{"compound": "interstitial Bi in amorphous ZrB2", "system": "initial guess: largest voids, structure relaxed, mean across sites", "method": "RPBE on r²SCAN geometries", "remark": "not checked against measurements; a learned potential made the glass", "solution energy (against bulk Bi) [eV]": 3.06}
{"compound": "Mo2C", "space_group": "Pbcn", "system": "Mn on Mo's site, rich limits set by the pure elements or spontaneous vacancies, ignoring other compounds", "method": "PBEsol on r²SCAN geometries", "remark": "not checked against measurements", "solution energy (Mo-rich, Mn from bulk Mn) [eV]": 0.60, "solution energy (C-rich, Mn from bulk Mn) [eV]": 0.29}